| Crystal | Case | Theory | Remark | Bader charge on W at the site of attack [e] | Bader charge of the leaving oxygen [e] | net atomic charge of the molecule's Cl from Bader analysis [e] | AIM charge on the hydrogen atom being transferred [e] |
|---|---|---|---|---|---|---|---|
| non-crystalline WO3 | reaction W-O + HCl → W-Cl + H-O of one molecule with one W-O bond, at one 1.7 Å bond picked for a low transition state, with the attacked W bonded to 4 O, and the leaving O to 1 W, in the product | r²SCAN+rVV10 | a learned potential made the glass; other bonds change too; its cells are open ones, with large voids; the molecule splits at another bond first; the attacked bond doesn't fully break | 2.98 | -1.11 | -0.56 | 0.68 |